Computed values

Crystal & Space group & Case & Functional & Result \\
\hline
GeScBiS$_2$Te$_2$ & Imm2 & 1/1 SL & DFT-r2SCAN & mean distance from Bi to its 6 nearest neighbours 2.968 Å \\
InBi & P21/m & 2 + 2 superlattice & DFT-PBEsol & mean distance from Bi to its 6 nearest neighbours 3.284 Å; mean distance from In to its 6 nearest neighbours 3.237 Å \\
monoclinic Ba$_2$BiSbO$_6$ & - & 1/1 SL & DFT-HSE06 & mean distance from Bi to its 6 nearest neighbours 2.317 Å; mean distance from Sb to its 6 nearest neighbours 1.999 Å \\